Computed values

Hf2Ge0.5Si0.5 (#140), random solid solution by r²SCAN -> volume 19 Å³ per atom
Cu2MgSiSe2S2 (#5) by r²SCAN -> volume 20 Å³ per atom
NdRu2P2 (#139) by r²SCAN -> volume 17 Å³ per atom
Ni0.75Co2.25B (Pnma), random alloy by r²SCAN -> volume 9 Å³ per atom